Computed values

r²SCAN ΔSCF on r²SCAN+rVV10 geometries predicts that an N atom (bonded to 2 C and Si) of intact adsorbed SiH(NMe2)3 on fluorinated monoclinic HfO2(-111), with 18.3 F per nm² (coverage 0.76 per nm²) (remark: not checked against measurements; the surface is metastable, as it has a lower form; a bond of the surface opens) has a ΔEB(N 1s) relative to gas-phase 3DMAS (N bound to 2 C and Si) of 2.96 eV, an initial-state N 1s CLS (ref.: N bonded to 2 C and Si in gas-phase TDMAS, SiH(NMe2)3) of 3.74 eV and a screening part of the nitrogen 1s chemical shift, ref. N bound to 2 C and Si in gaseous 3DMAS of -0.78 eV.
r²SCAN ΔSCF on r²SCAN+rVV10 geometries gives an N atom (bonded to 2 C and Si, and to Si of the surface) of intact adsorbed SiH3(NMe2) on bare NiSi(010), in the setting Pnma, whose b is the shortest axis (coverage 0.89 per nm²) (remark: not checked against measurements; the thin slab distorts; the surface is metastable, as it has a lower form) a core-level N 1s binding-energy shift (relative to N bonded to 2 C and Si in gaseous SiH3(NMe2), after adding the adsorbate-free surface's work function) of 0.47 eV, an initial-state part of the N 1s shift (relative to N bonded to 2 C and Si in gaseous SiH3(NMe2), after adding the adsorbate-free surface's work function) of 3.19 eV and a final-state (screening) part of the N 1s shift (relative to N bonded to 2 C and Si in gaseous SiH3(NMe2), after adding the adsorbate-free surface's work function) of -2.72 eV.